## YNbO4 (P2/c, no. 13), (001)-oriented surface, 5.3 Å film
WC results
electron affinity: 3.16 eV

## InGa3O6 (R3, no. 146), neutral indium vacancy, 40-atom cell, from the pure elements
GGA-PBE results
formation energy: 7.69 eV

## SnGe3 (R3m, no. 160), antimony substituting for germanium (next to 4 Ge), under +0.5% of biaxial strain in the (0001) plane ({111} on the underlying cubic axes), 1 in 21
DFT-LDA results
density of states within about 0.4 eV of the Fermi level: 0.147 states/eV per atom

## HfTa4C5 (C2/m, no. 12), neutral oxygen at an interstitial site, 30-atom cell, from the pure elements
SevenNet-l3i5 (machine-learned potential) results
formation energy: 2.07 eV